compound & symmetry & functional & result \\
\hline
Y3PS6 & Cmc21, orthorhombic & r2SCAN & nearest neighbours (P–S) 2.14 Å; nearest neighbours (Y–S) 2.67 Å \\
LiEu4Ti3O12 & P-1, triclinic & r2SCAN & nearest neighbours (Ti–O) 1.88 Å; nearest neighbours (Li–O) 2.07 Å; nearest neighbours (Eu–O) 2.30 Å \\
HfZr12Al3 & P4/mmm, tetragonal & r2SCAN & nearest neighbours (Zr–Al) 3.09 Å; nearest neighbours (Zr–Zr) 3.09 Å; nearest neighbours (Hf–Zr) 3.12 Å \\
C13H14N2O4S2 & P21, monoclinic & r2SCAN+rVV10 & nearest neighbours (H–N) 1.02 Å; nearest neighbours (C–H) 1.08 Å; nearest neighbours (C–C) 1.39 Å; nearest neighbours (O–S) 1.44 Å \\
TiTaN2 & P4/mmm, tetragonal & r2SCAN & nearest neighbours (Ta–N) 2.15 Å; nearest neighbours (Ti–N) 2.15 Å \\
Zr6Zn23C & Fm-3m, cubic & r2SCAN & nearest neighbours (Zr–C) 2.32 Å; nearest neighbours (Zn–Zn) 2.48 Å \\
Sc5Co2Ga & I4/mcm, tetragonal & r2SCAN & nearest neighbours (Co–Co) 2.64 Å; nearest neighbours (Sc–Co) 2.66 Å; nearest neighbours (Sc–Ga) 2.97 Å \\
Tl3UBr6 & P21/c, monoclinic & r2SCAN+U & nearest neighbours (U–Br) 2.92 Å; nearest neighbours (Tl–Br) 3.27 Å \\
Ca2Cu(SeO2Cl)2(SeO3)2 & P-1, triclinic & r2SCAN+U & nearest neighbours (Se–O) 1.65 Å; nearest neighbours (Cu–O) 1.97 Å; nearest neighbours (Ca–O) 2.31 Å; nearest neighbours (Se–Cl) 2.38 Å \\
Mn5ON4 & Immm & r2SCAN & nearest neighbours (Mn–N) 2.07 Å; nearest neighbours (Mn–O) 2.13 Å \\
Sc5TiCu4 & P4/mmm, tetragonal & r2SCAN & nearest neighbours (Sc–Cu) 2.79 Å; nearest neighbours (Sc–Ti) 3.08 Å \\
Na3Pt9B5 & Cmcm, orthorhombic & r2SCAN & nearest neighbours (Pt–B) 2.08 Å; nearest neighbours (Na–Na) 2.88 Å \\
La3ZnN3 & P4/mmm, tetragonal & r2SCAN & nearest neighbours (Zn–N) 1.96 Å; nearest neighbours (La–N) 2.52 Å \\
TlScGeBr6 & P312 & r2SCAN+rVV10 & nearest neighbours (Sc–Br) 2.65 Å; nearest neighbours (Ge–Br) 2.78 Å; nearest neighbours (Tl–Br) 3.24 Å \\
BaAg2Sn3 & P6/mmm, hexagonal & r2SCAN & nearest neighbours (Ag–Sn) 2.95 Å; nearest neighbours (Ba–Ag) 3.68 Å \\
CaCuScTeS2 & Cmcm & r2SCAN & nearest neighbours (Cu–S) 2.28 Å; nearest neighbours (Cu–Te) 2.57 Å; nearest neighbours (Sc–S) 2.62 Å; nearest neighbours (Ca–S) 2.90 Å \\
PbC10N2H8Br2 & C2/m, monoclinic & r2SCAN+rVV10 & nearest neighbours (H–C) 1.08 Å; nearest neighbours (N–C) 1.34 Å; nearest neighbours (C–C) 1.38 Å; nearest neighbours (N–Pb) 2.66 Å; nearest neighbours (H–Br) 2.81 Å \\
TlAgCu2F8 & I422 & r2SCAN & nearest neighbours (Cu–F) 1.89 Å; nearest neighbours (Tl–F) 2.28 Å; nearest neighbours (Ag–F) 2.48 Å \\
Y4Pd3Si & Pmm2, orthorhombic & r2SCAN & nearest neighbours (Pd–Si) 2.69 Å; nearest neighbours (Pd–Pd) 2.80 Å; nearest neighbours (Y–Pd) 2.96 Å \\
KMgCrBr6 & P-31c, trigonal & r2SCAN+U+rVV10 & nearest neighbours (Cr–Br) 2.52 Å; nearest neighbours (Mg–Br) 2.65 Å; nearest neighbours (K–Br) 3.21 Å \\
Sc2Pd8Si & Immm, orthorhombic & r2SCAN & nearest neighbours (Pd–Si) 2.33 Å; nearest neighbours (Sc–Pd) 2.74 Å; nearest neighbours (Pd–Pd) 2.77 Å \\
MgCu4Sn-type PrMgNi4 & - & r2SCAN & nearest neighbours (Ni–Ni) 2.46 Å; nearest neighbours (Mg–Ni) 2.92 Å; nearest neighbours (Pr–Ni) 2.93 Å \\
Li8ReO6 & R-3, rhombohedral & r2SCAN & nearest neighbours (Li–O) 1.87 Å; nearest neighbours (Re–O) 2.06 Å \\
SrCa2MgBr8 & P2/m, monoclinic & r2SCAN+rVV10 & nearest neighbours (Mg–Br) 2.67 Å; nearest neighbours (Ca–Br) 2.89 Å; nearest neighbours (Sr–Br) 2.99 Å \\
DyAsO & Imm2, orthorhombic & r2SCAN & nearest neighbours (Dy–O) 2.25 Å; nearest neighbours (As–As) 2.57 Å \\
MoRu2 & P63/mmc, hexagonal & r2SCAN & nearest neighbours (Ru–Ru) 2.39 Å; nearest neighbours (Mo–Mo) 2.70 Å \\
C6H10N4O6 & C2/c, monoclinic & r2SCAN+rVV10 & nearest neighbours (H–N) 1.04 Å; nearest neighbours (C–H) 1.08 Å; nearest neighbours (O–N) 1.23 Å; nearest neighbours (C–C) 1.38 Å \\
Zr6IrSn & Pm-3, cubic & r2SCAN & nearest neighbours (Zr–Zr) 2.64 Å; nearest neighbours (Zr–Ir) 3.06 Å; nearest neighbours (Zr–Sn) 3.11 Å \\
Pr2Zn17 & R-3m, rhombohedral & r2SCAN & nearest neighbours (Zn–Zn) 2.56 Å; nearest neighbours (Pr–Zn) 3.12 Å \\
Cs3LaBi2Se6 & C2/m, monoclinic & r2SCAN+rVV10 & nearest neighbours (Bi–Se) 2.97 Å; nearest neighbours (La–Se) 3.03 Å; nearest neighbours (Cs–Se) 3.55 Å \\
RaAl2(CO3)2(OH)4·3H2O & P-1 & r2SCAN+rVV10 & nearest neighbours (H–O) 0.97 Å; nearest neighbours (C–O) 1.27 Å; nearest neighbours (Al–O) 1.85 Å; nearest neighbours (Ra–O) 2.81 Å \\
MoNi8 & I4/mmm & r2SCAN & nearest neighbours (Ni–Ni) 2.48 Å; nearest neighbours (Mo–Ni) 2.49 Å \\